Computed values

a 2-atom Pd cluster on Si(111), with one CH3 on each top Si atom (lowest form found, unreacted with the surface) was studied in r2SCAN+rVV10 (remark: this method missed its lab check; an atom lies within the surface; the lowest form lies wholly beneath the top layer; a much lower form may have been missed; rests on an intact structure that is metastable against reacting with the surface; a lower structure may have been missed; the heaped form may be barely stable, or a saddle; the flat form isn't level), where its cluster binding energy per atom with respect to atoms in vacuum (> 0 if bound) equals 3.61 eV.